rev-vdW-DF2 run on Pt(PF₃) adsorbed on Si-terminated PtSi(011) (axes b < a < c) finished: shortest bond from adsorbate Pt to surface Si = 2.33 Å, shortest bond from adsorbate Pt to surface Pt = 2.75 Å, Pt-P bond length within the adsorbate = 2.17 Å, F-P bond length within the adsorbate = 1.57 Å